* clean RuAl(110) surface, surface Ru atom (bonded to 6 Al and 4 Ru, and to P of the adsorbate; 0.1 Å above the adsorbate-free surface's top heavy atom) beside intact adsorbed PH3, adsorbed at an areal density of 1.00/nm²: r2SCAN ΔSCF on r2SCAN+rVV10 geometries (remark: its lab check passed, but had no case like this; at best metastable, as a reacted form is lower) core-level Ru 3d5/2 binding-energy shift (relative to the substrate's own line) 0.28 eV, initial-state part of the Ru 3d5/2 shift (relative to the substrate's own line) 0.25 eV, final-state (screening) part of the Ru 3d5/2 shift (relative to the substrate's own line) 0.03 eV